a-SiO2/a-HfO2 interface with NaO_x interlayer by r2SCAN meta-GGA (remark: a learned potential made the glass) -> threshold shift -1.59 V, added thickness 1.55 Å, energy per cation from its crystalline oxide -1.29 eV
amorphous SiO2/HfO2 with an oxide layer of 75% Ba and 25% Lu by r2SCAN meta-GGA (remark: a learned potential made the glass) -> threshold shift -1.09 V, added thickness 2.91 Å, energy per cation from its crystalline oxide -1.17 eV
amorphous SiO2/HfO2 with a mixed-oxide dipole layer (75% Bi, 25% Th) by r2SCAN meta-GGA (remark: a learned potential made the glass) -> threshold shift -0.613 V, added thickness 3.16 Å, energy per cation from its crystalline oxide -0.107 eV